Simulation summary

At the DFT-PBEsol level, ordered W$_{0.5}$Mo$_{0.5}$(130) surface (Cmmm) shows a surface energy γ of 3.66 J m⁻².

At the DFT-r2SCAN level, Cu$_{2}$Al$_{2}$TeS$_{3}$(11-1) surface (C2) shows a surface energy γ of 0.49 J m⁻².

According to r²SCAN+rVV10, CuAl$_{5}$(103) surface (P4/mmm) has a surface energy γ of 1.10 J m⁻².

According to DFT-r2SCAN, Cu$_{8}$In$_{7}$SbSe$_{8}$S$_{8}$(22-1) surface (C2) has a surface energy γ of 0.36 J m⁻².

According to DFT-r2SCAN, Li$_{7}$Mo$_{12}$S$_{16}$(010) surface (P1) has a surface energy γ of 0.51 J m⁻².

At the r²SCAN+rVV10 level, Ni$_{3}$B(011) surface (Pnma) (non-spin-polarized) shows a surface energy γ of 2.84 J m⁻².

According to DFT-r2SCAN, MnCoP$_{2}$(102) surface (Pmc2$_{1}$) has a surface energy γ of 1.29 J m⁻².

According to DFT-r2SCAN, the (210) surface of ε-FeSi (P213) (no spin) has a surface energy γ of 2.96 J m⁻².

According to DFT-r2SCAN, the (001) surface of TiPd5Ge (P4/mmm) has a surface energy γ of 1.45 J m⁻².

According to DFT-r2SCAN, Ti3P-type Nb$_{3}$Si(120) surface has a surface energy γ of 2.45 J m⁻².

At the DFT-r2SCAN level, Ra$_{2}$Pb(AsO$_{4}$)$_{2}$(11-20) surface (R-3m) shows a surface energy γ of 0.59 J m⁻².

At the DFT-r2SCAN level, MgO(331) surface (F-43m) (remark: may be polar) shows a surface energy γ of 2.05 J m⁻². When MgO (Fm-3m) is measured, the mean surface energy is 1 J/m² (298 K).

At the DFT-r2SCAN level, CaLaGe$_{3}$(150) surface (Cmcm) shows a surface energy γ of 0.67 J m⁻².

At the DFT-r2SCAN level, the (-121) surface of SrMg8Cd7Te4Se12 (P1) shows a surface energy γ of 0.39 J m⁻².

At the DFT-r2SCAN level, V$_{3}$O$_{7}$(110) surface (I4/mmm) shows a surface energy γ of 0.37 J m⁻².

According to DFT-r2SCAN, the (021) surface of AlCl₃ (#63) has a surface energy γ of 0.05 J m⁻².